According to CAM-B3LYP, BS (P-3m1) (on the lattice of BSe) has a calculated min. direct gap of 6.856 eV.